PBE predicts that Cd5SSe5Zn (Pm) has an electron band mass of 0.06 m₀.

SevenNet-l3i5+D3(BJ) (machine-learned potential) gives half-Heusler PdSbY an incompressibility of 92 GPa.